At the HSE06 level, rhodium substituting for niobium in monoclinic aluminium niobate (C2/m, No. 12) (1 out of 6) shows a calculated max. energy gap near E_F of 2.200 eV, a calculated E_LUMO − E_HOMO of 2.200 eV, a total spin magnetic moment of the cell of 2 Bohr magnetons and a largest atomic spin magnetic moment of 0.837 Bohr magnetons.

At the r2SCAN level, antimony substituting for molybdenum in MoSe2Te2V (P3m1, No. 156) (1 out of 4) shows a density of states within about 0.4 eV of the Fermi energy of 0.411 states/eV per atom, a spin polarization near E_F of 21.27 %, a total spin magnetic moment of the cell of 5.686 Bohr magnetons and a largest atomic spin magnetic moment of 1.274 Bohr magnetons.

According to LDA, zirconium substituting for vanadium in Ru3V2 (I4/mmm, No. 139) (1 out of 10) has a density of states within about 0.4 eV of the Fermi energy of 0.923 states/eV per atom.

At the r2SCAN+D3(BJ) level, an atomically thin sheet of Sb2Te5 (C2/m, No. 12) (thickness 1 layer) shows a VBM depth below vacuum of 5.23 eV.